Simulation summary

Compound; Functional; Remark; Thermochemical reaction threshold ΔE(0 K) [eV]
ionizing electron–Ge(SH)3 collision producing Ge(SH)2 + SH⁺ + 2e in the gas phase; PBE0-D3(BJ)//ωB97X-D3(BJ); not checked against measurements; 11.80